crystal & space group & case & theory & remark & peak cohesive stress in unrelaxed cleavage, approximated by the stress at r2SCAN's peak-stress opening [GPa] \\
\hline
BN & F-43m, no. 216 & (100) cleavage, interlayer spacing 0.90 Å at the cut, B termination on one face and N on the other & PBEsol on rescaled r2SCAN geometries & not checked against measurements & 178.7 \\
SiC & F-43m, no. 216 & (100) cleavage, interlayer spacing 1.09 Å at the cut, Si termination on one face and C on the other & PBEsol on rescaled r2SCAN geometries & not checked against measurements & 84.8 \\